Computed values

compound	space group	case	theory	remark	mean electron effective mass [electron masses]
double perovskite LiSr2ReO6	Fm-3m	[111] axis strained uniaxially by +3%	r2SCAN	-	0.99
W3MoS4Se4	Pm	-1.5% uniaxial strain along [010]	PBE	doubtful	0.60